DFT results

AuMn2PdSb2 in #115 by MACE-MPA-0 (machine-learned potential) -> Hill shear modulus 16.23 GPa, Hill Young's modulus E_H 45.63 GPa, c11 105.1 GPa, c12 61.20 GPa, c13 74.52 GPa, c33 96.58 GPa
CaGaPt2Y in #44 by MACE-MPA-0 (machine-learned potential) -> Hill shear modulus 34.66 GPa, Hill Young's modulus E_H 92.26 GPa, ν_VRH 0.331, v_L (polycrystal) 3.862 km/s, transverse elastic wave velocity in the polycrystal 1.940 km/s, Debye temperature from elastic constants 233.9 K
MgPb2SSnTe3 in #6 by PET-MAD-S 1.6 (machine-learned potential) -> Hill shear modulus 17.11 GPa, Hill Young's modulus E_H 43.46 GPa, ν_VRH 0.270, v_L (polycrystal) 2.885 km/s, transverse elastic wave velocity in the polycrystal 1.619 km/s, Debye temperature from elastic constants 170.9 K
Co2Sb3 in #167 by PET-OMat-S (machine-learned potential) -> Hill shear modulus 42.83 GPa, Hill Young's modulus E_H 111.9 GPa, c11 148.4 GPa, c12 77.25 GPa, c13 72.86 GPa, c33 129.0 GPa